Simulation summary

## alpha-quartz silicon(IV) oxide, boron–copper defect pair (B_Si–Cu_i), charge -1, spin 1/2, about C2 symmetry, nucleus: O with 2 Si at 1.59 to 1.65 Å, 3.57 Å from the atom with the most spin, mean of 2 alike
r²SCAN on HSE06 geometries results
remark: this charge is never the stable one
e²qQ/h for ¹⁷O: -5.23 MHz
Voronoi atomic spin population ρ: 0.012 electrons

## monoclinic HfO2 (space group P21/c), Mn on Hf's site, charge +1, spin 2, about C1 symmetry, nucleus: O with 3 Hf at 2.14 to 2.19 Å, 2.87 Å from the atom with the most spin
r²SCAN on HSE06 geometries results
remark: the ground state is unsure
e²qQ/h for ¹⁷O: -10.4 MHz
Voronoi atomic spin population ρ: 0.659 electrons